| compound | space group | case | method | remark | result |
|---|---|---|---|---|---|
| tetragonal SrTiO3 | I4/mcm | nearest-neighbor H_i–Mg_Ti pair, charge -1, atom: Sr with 1 H at 2.43 Å and 12 O at 2.57 to 3.00 Å, 2.4 Å from the defect | HSE06 ΔSCF on r2SCAN geometries | such values missed their lab check, which had only other elements | core-level Sr 3d binding-energy shift (relative to the perfect crystal) -0.03 eV |
| baddeleyite (ZrO2) | - | nearest-neighbor Sr_Zr–Ge_Zr pair, charge -2, atom: Sr with 7 O at 2.30 to 2.54 Å, part of the defect | PBEsol ΔSCF on r2SCAN geometries | such values missed their lab check, which had only other elements | core-level Sr 3d binding-energy shift (relative to Sr on Zr's site at charge -2) 0.34 eV |
| HfZrO4 | Pc | nearest-neighbor Sr_Hf–La_Zr pair, polar orthorhombic phase, Hf and Zr in alternate (001) planes, charge -1, atom: Sr with 7 O at 2.31 to 2.50 Å, part of the defect | PBEsol ΔSCF on r2SCAN geometries | such values missed their lab check, which had only other elements | core-level Sr 3d binding-energy shift (relative to Sr on Hf's site at charge -2) 0.60 eV |